Nb2LiNaSe6 (R3) by GGA-PBE (remark: without LO-TO splitting) → top optical phonon 270 cm-1
double perovskite FeCrLa2O6 (R-3) by AM05 (remark: not the ground state) → net moment 0.75 μB/atom
ScInGa2O6 (Cm) by GGA-PBEsol → volume 12.1 Å³/atom
Pb4SnSe4Te (R3m) by rev-vdW-DF2 (remark: doubtful: the gap is so narrow that the bands may be inverted) → mean electron mass 0.11 m_e
Al7N2P3As2 (Cm) by GFN1-xTB (tight binding) (remark: without LO-TO splitting) → top optical phonon 491 cm-1
Sr2HfSnO6 (I4/m) by r²SCAN → volume 13.5 Å³/atom
Si2GeSn (P3m1) by LDA → lattice constant a 4.036 Å, lattice constant c 13.34 Å, density 4.368 g/cm³, mean distance to the nearest neighbour 2.425 Å, shortest distance from Ge to its first shell of neighbours 2.370 Å, longest distance from Ge to its first shell of neighbours 2.628 Å
Fe2Sb (P4/nmm) by r²SCAN → density of states within about 0.2 eV of the Fermi level 0.448 states/eV per atom, spin polarisation near the Fermi level -20.45 %, largest spin moment on one atom 2.776 μB
AlGaIn2P4 (P-4m2), with the lattice vectors of In2GaAlAs4 by PET-OMat-S+D3(BJ) (machine-learned potential) → bulk modulus 41 GPa
HgMnRbCsF6 (P42/mmc) by HSEsol (remark: doubtful: it includes the strain energy of another functional's geometry) → energy relative to the F-43m order -65.45 meV/atom
Nb3Ta2CN4 (Amm2) by r²SCAN → density of states within about 0.2 eV of the Fermi level 0.313 states/eV per atom
SnSi5Ge6 (Pm) by GGA-PBE → energy of formation 0.06 eV/atom
NiFeB (Fmmm), -1.5% (100) biaxial strain by GGA-PBEsol → longest distance from Ni to its first shell of neighbours 2.092 Å, strain normal to the (100) plane 1.514 %
molybdenum monocarbide (MoC) (P63/mmc), with the lattice vectors of MoN by r²SCAN → mean distance to the nearest neighbour 2.178 Å, mean distance from the C site to its 6 nearest neighbours 2.178 Å
NiW (P4/mmm), -2.4% (001) biaxial strain by GGA-PBEsol → mean Fermi velocity 3.969 10⁵ m/s, energy relative to the unstrained cell 18.31 meV/atom, mean in-plane stress, positive in tension -9.057 GPa
Sn2ZrPb3O9 (Pmm2) by r²SCAN (remark: without LO-TO splitting) → top optical phonon 726 cm-1